DFT results

Crystal; Symmetry; System; Theory; Remark; Electron affinity [eV]
CoLaN₃(100) surface; P1̄, triclinic; 8.1 Å film; DFT (r2SCAN); -; 2.27
CsPbTlBr6; P312; (11-20) surface, 3.8 Å film; DFT (PBEsol); -; 4.52
CoNaF₃(100) surface; Pnma, orthorhombic; 11.2 Å film; hybrid DFT (HSE06); not the ground state; 2.15
HfBaAs₂(112̄0) surface; R3̄m, rhombohedral; 4.0 Å film; mBEEF; -; 2.78
PbCd4Te5; Imm2; (100) surface, 6.9 Å film; hybrid DFT (HSE06); -; 3.51
SnGe3Se3Te; Cm; (010) surface, 8.1 Å film; DFT (r2SCAN); -; 3.97
BiF₂Cl(001) surface; Cmcm, orthorhombic; 7.2 Å film; vdW-DF3-opt1; -; 4.91
TlHgCl(100) surface; P4/nmm, tetragonal; 4.4 Å film; DFT (r2SCAN); -; 2.84
SrAsH(110) surface; P2₁/m, monoclinic; 12.6 Å film; HISS; -; 2.43
α-TeVO₄(001) surface; -; 6.0 Å film; optPBE-vdW; -; 4.12
YLuO3; R3c; (11-20) surface, 8.5 Å film; DFT (PBEsol); -; 2.36
SrSeO₄ (strontium selenate); I4₁/a, tetragonal; (001) surface, 12.1 Å film; DFT (r2SCAN); -; 3.12